First-principles data

Crystal; Symmetry; System; Functional; Remark; Result
trimolybdenum silicide; Pm-3n; free-standing [100] nanowire (d = 0.48 nm), 6-atom Mo4Si2 repeat unit; PBEsol on rescaled r2SCAN geometries; "this method missed its lab check on elements' work functions; counted from a Fermi level inside its gap"; WF 4.41 eV
wurtzite AlN; P63mc; vacancy of Al next to interstitial H, charge -1, spin 1/2, about Cs symmetry, nucleus: N with 3 Al at 1.80 to 1.82 Å, 3.36 Å from the atom with the most spin, mean of 2 alike; PBEsol on HSE06 geometries; the sign means little, as η is near 1; e²Qq/h (¹⁴N) -0.46 MHz
am-InGaZnO4; -; "In atom (bonded to 6 O; 2.74 Å from the defect) at interstitial H (charge -1; as H on metal; nearest metals Zn at 1.8 Å, Ga at 1.8 Å, In at 2.1 Å, In at 2.7 Å and Zn at 3.1 Å)"; r²SCAN; "not checked against measurements; a learned potential made the glass; usually not the lowest form at this charge; without the cell's charged background, about 0.2 eV higher per unit of positive charge; with the core hole its sign may differ"; "In 1s binding energy shift without final-state effects, relative to the In average in the defect-free film 0.19 eV; initial-state In 1s core-level shift (CLS) from the same atom's binding energy in the pristine structure 0.00 eV"
gallium nitride; -; chromium at the gallium position, isotropic average, +1 charge state, 2 unpaired spins, electron-phonon scattering not included; HSE06 (partly with r2SCAN force constants) + T-matrix and Boltzmann transport; "the same calculation in r2SCAN missed its lab check on dopants that give free carriers; the defect's scattering is probably a little low; leaves out scattering by the defect's spin or reorientation; the change in the bonds probably reaches beyond the atoms calculated; from a small supercell, whose images affect the defect strongly"; "κ_lat(300 K) at a defect concentration of 1×10¹⁷ cm⁻³ 238 W/m-K; lattice thermal conductivity κL (300 K, 1e18 defects/cm³) 238 W/m-K; κ_lat(300 K) at a defect concentration of 1×10¹⁹ cm⁻³ 231 W/m-K; κ_latt(300 K) at a defect concentration of 1×10²⁰ cm⁻³ 191 W/m-K; lattice part of the thermal conductivity at 300 K with 1 × 10²¹ defects per cm³ 111 W/m-K"
gas-phase reaction AlMe3(PH3) → AlMe3 + PH3; -; -; a collision-limit estimate on CCSD(T)//PBE0-D3(BJ); not checked against measurements; common logarithm of an upper bound on the high-pressure-limit rate constant in s⁻¹ at 200 °C 12.9
β-Si3N4; P63/m; interstitial Pt, charge -1, spin 1/2, about C3h symmetry, nucleus: N with 3 Si at 1.72 to 1.76 Å, 2.93 Å from the atom with the most spin, mean of 6 alike; r2SCAN on HSE06 geometries; "this charge is never the stable one; in a test radical the isotropic part was over 25% off the all-electron value"; "isotropic hyperfine parameter A_iso of ¹⁴N 7.13 MHz; b(¹⁴N) in A∥ = a + 2b 1.64 MHz"
Pca2₁ Hf0.5Zr0.5O2 with 6.25% Mn on cation sites, compensated by vacancies on 3.12% of O sites; -; fully relaxed, single Hf15Zr15Mn2O62 SQS; LDA; not checked against measurements; orientationally averaged ε∞ 5.39
Si-O bond breaking by H2O, with assistance from NH3, in the water-solvated SiF3-OSi(OH)3 cluster model of SiO2; -; 3 extra explicit H2O, [etchant] = 1 M, associative pathway; ωB97M-V/C-PCM//B3LYP-D4; this method missed its lab check; "largest free energy barrier at 25 °C measured from the reactants or any preceding minimum 71.8 kJ mol⁻¹; log10 of the Eyring rate constant per bond (s⁻¹) at 25 °C and 1 M etchant 0.2"
Si-Si bond cleavage by aqueous HF in the SiH(GeH3)2-SiH3 cluster model of SiGe; -; direct reaction in 1 M etchant without forming an adduct, 3 extra explicit solvent waters; B3LYP-D4/C-PCM; this method missed its lab check; Gibbs energy change at 25 °C on going from the structure at the foot of the ωB97M-V barrier to the one at its top 139.5 kJ mol⁻¹
reaction MoO2Br2(g) + 5 SiH3CH3(g) → MoSi2(s) + SiBr2(g) + 2 SiO(g) + 15/2 H2(g) + 5 CH3(g); -; -; ωB97M-V with measured sublimation enthalpies and rev-vdW-DF2's formation energy of the solid; this method missed its lab check; enthalpy of reaction at 298 K 10.33 eV
bare Si(100), with buckled dimers (p(2×2)); -; C atom (bonded to 3 H and Al) of intact adsorbed AlHMe2, coverage 0.85 per nm²; PBEsol ΔSCF on r2SCAN+rVV10 geometries; "its lab check passed, but had no case like this; at best metastable, as a reacted form is lower"; BE(C 1s) relative to E_vac of the surface prior to adsorption (single-line experimental calibration) 289.08 eV
α-cristobalite SiO2(101) with 4.9 single silanols per nm²; -; "C atom (in C6H17HfN2O; bonded to 2 H, N and C; one of 2 alike) of the adsorbed product of the step O-Hf(NEtMe)3* + H2O → O-Hf(NEtMe)2(OH)* + HNEtMe (earlier: Hf(NEtMe)4 binds at O-H and loses NEtMe as HNEtMe), coverage 0.61 per nm²"; r2SCAN+rVV10; the product may have lower forms; "bonded C–H distance 1.10 Å; bonded C–N distance 1.46 Å; bond distance R(C–C) 1.53 Å; z coordinate relative to the highest non-hydrogen atom of the slab without adsorbate 2.0 Å"
Sc:ZrO2, monoclinic P21/c, with Sc on 6.25% of cation sites, compensating V_O on 1.56% and uncompensated V_O on 1.56% of O sites; -; fully relaxed, single Zr30Sc2O62 SQS; r2SCAN+rVV10; not checked against measurements; "min(apc, bpc, cpc) 5.133 Å; intermediate pseudo-cubic cell parameter 5.220 Å; longest pseudocubic lattice parameter 5.284 Å"
gaseous (3-dimethylaminopropyl)dimethylindium (InMe2(dmp)); -; "C atom (bonded to 3 H and N; one of 2 alike), gas phase, single molecule"; r2SCAN ΔSCF on r2SCAN+rVV10 geometries; its lab check passed, but lacked some of these elements; "C 1s ionization potential (IP, relative to vacuum, aligned to one experimental line) 291.64 eV; C 1s binding energy shift relative to C bonded to 4 H in gas-phase CH4 0.80 eV; initial-state contribution to the C 1s core-level shift relative to C bonded to 4 H in gas-phase CH4 1.59 eV; final-state term of ΔBE(C 1s) vs. gas-phase CH4 (reference C bonded to 4 H) -0.79 eV"
EI fragmentation SiCl2(NH3) + e⁻ → [NH3]⁺ + SiCl2 + 2e⁻ (gas phase); -; -; PBE0-D3(BJ)//ωB97X-D3(BJ); not checked against measurements; thermochemical reaction threshold ΔE(0 K) 10.95 eV
O2/InP(110) adsorption system with a bare substrate; -; associative (non-dissociative) adsorption at 0.68 nm⁻²; ωB97M-V//r2SCAN+rVV10; "the same calculation in r2SCAN+rVV10 missed its lab check; a bond of the surface opens"; Ead (negative values indicate attraction to the surface) -1.15 eV
H atom transfer from adsorbed CH2CH to the Si-terminated TaSi2(10-12) surface, leaving C2H2*; -; -; rev-vdW-DF2; this method missed its lab check; barrier height from the adsorbed reactant to the transition state 0.63 eV
gas-phase ligand-exchange reaction SiHCl3 + Si2H6 → SiH2Cl2 + SiH3SiH2Cl; -; -; transition-state theory with Eckart tunneling on ωB97M-V//ωB97X-D3(BJ); not checked against measurements; "log10 k at 100 °C (high-pressure limit, k in cm³ molecule⁻¹ s⁻¹) -39.3; log10 k at 200 °C (high-pressure limit, k in cm³ molecule⁻¹ s⁻¹) -34.0; log10 k at 300 °C (high-pressure limit, k in cm³ molecule⁻¹ s⁻¹) -30.4; log10 k at 400 °C (high-pressure limit, k in cm³ molecule⁻¹ s⁻¹) -27.9"
the gas-phase dissociative electron attachment e⁻ + AlCl3(SMe2) → AlCl3⁻ + Me2S; -; -; r2SCAN-D4//ωB97X-D3(BJ); not checked against measurements; thermochemical reaction threshold ΔE(0 K) -0.17 eV
α-Al2O3(0001), hydroxylated, 15.3 bridging OH groups/nm²; -; "reaction (O)2Al(OiPr)* + H2O → (O)2Al(OH)* + iPrOH (co-reactant's ligand exchange; following O-H* + AlMe2(OiPr) → O-AlMe(OiPr)* + CH4 and then O-H* + O-AlMe(OiPr)* → (O)2Al(OiPr)* + CH4; the grafted Al is bonded to one Al, two O and one OH of the surface), in-plane supercell area 1.37 nm²"; r2SCAN+rVV10; -; "transition-state interatomic distance of the H–O bond made in the reaction 1.19 Å; transition-state interatomic distance of the Al–O bond made in the reaction 1.92 Å; TS bond length of the O–H bond that is cleaved 1.26 Å; TS bond length of the Al–O bond that is cleaved 1.86 Å; lower bound on the TS imaginary frequency 957 cm-1"
aqueous cleavage of the Si-O bond of Si((CH2)3NH2)(OH)2-OSiH3 (a cluster model of a low-k film or a silane's monolayer) by HF2⁻; -; 3 extra explicit H2O, [etchant] = 1 M, associative pathway; ωB97M-V/C-PCM//B3LYP-D4; this method missed its lab check; "largest free energy barrier at 25 °C measured from the reactants or any preceding minimum 47.7 kJ mol⁻¹; log10 of the Eyring rate constant per bond (s⁻¹) at 25 °C and 1 M etchant 4.4"
dissociation of adsorbed AlI2 into adsorbed AlI and I on Mo(321); -; -; harmonic transition-state theory on r2SCAN+rVV10//rev-vdW-DF2; "the same calculation in rev-vdW-DF2 missed its lab check on barriers; a bond is so stretched that an adsorbate may be little more than its pieces; no saddle, as the path falls straight to the products"; "log10(kf/s⁻¹) at 200 °C 12.0; log10(kf/s⁻¹) at 300 °C 12.0; log10(kf/s⁻¹) at 400 °C 12.0"
the intermediate in the aqueous cleavage of the B-O bond of BF2-OSi(OH)3 (a cluster model of borosilicate glass) by OH⁻; -; "3 further explicit waters, etchant at 1 mol/L, associative path; at this point: adduct"; ωB97M-V/SMD//B3LYP-D4; -; "WBI of the B–O bond to the leaving group 0.79; IAO net charge q(B) of the central atom 1.00 e; IAO charge on the leaving O -0.92 e"
atomic H adsorbed on bare CoSi2(111), ending in a Si-Co-Si trilayer; -; coverage 0.91 per nm²; r2SCAN+rVV10; not checked against measurements; "Ead (negative values indicate attraction to the surface) -2.95 eV; adsorption energy with respect to 1/2 H2(g) -0.61 eV"